DFT results

Crystal & System & Theory & Remark & ω_harm (intensity-weighted mean) [1/cm] \\
\hline
hydroxylated (-111) surface of monoclinic ZrO2 with 4.5 bridging OH groups per nm² & band of the antisymmetric Hf-O stretch of O bonded to Hf and Zr (mixed with the Zr-O stretch of O bonded to Hf and Zr; antisymmetric Zr-O stretch of O bonded to Hf and three Zr; 2 modes per cell) at the reacting site after the step O-H* + O-HfCl3* → (O)2HfCl2* + HCl (earlier: HfCl4 binds at O-H and loses Cl as HCl), 1.3 nm² cell & rev-vdW-DF2 & such values missed their lab check in r2SCAN+rVV10; the product may have lower forms; less sure, as it couples to atoms that were held & 540 \\
α-cristobalite SiO2(101) surface with 4.9 single silanol groups per nm² & band of the torsion of OH bonded to Si (2 modes per cell) at the reacting site after the step O-H* + MoCl5 → O-MoCl4* + HCl, 1.6 nm² cell & GGA-PBEsol & such values missed their lab check in r2SCAN+rVV10; the product may have lower forms; less sure, as it couples to atoms that were held & 523 \\